Simulation summary

SevenNet-l3i5 (machine-learned potential) run on Zn3SeTe2 (Cmc21) finished: polycrystalline shear modulus in the Voigt-Reuss-Hill approximation = 19.66 GPa, Young's modulus E in the Hill approximation = 51.92 GPa